Computed values

Q: What does r²SCAN+rVV10 shifted to the HSE06 gap give for Ca₅AgCl₁₂ (C2/m)?
A: The refractive index at long wavelengths is 1.77, the electronic permittivity is 3.12, the refractive index at 589 nm is 1.90, the birefringence at long wavelengths is 0.151, the birefringence at 589 nm is 0.363 and the onset of direct absorption at 1 per μm is 2.19 eV.

Q: What does HSE06 hybrid DFT give for Zr2BrCl3 (P-6m2)?
A: The computed band gap is 1.0 eV.